Calculated properties

PET-MAD-S 1.6+D3(BJ) (machine-learned potential) gives ordered AgIn0.5Ga0.5O2 in Pnnm, No. 58 (remark: without LO-TO splitting) a highest phonon wavenumber at q = 0 (without LO–TO splitting) of 668 cm^-1.
r2SCAN meta-GGA predicts that B5P3AsSb in R3m (+5.4% shear strain between [1-100] and [0001]) has a lowest ω_opt(Γ) (< 0 if imaginary) of 90.34 cm^-1.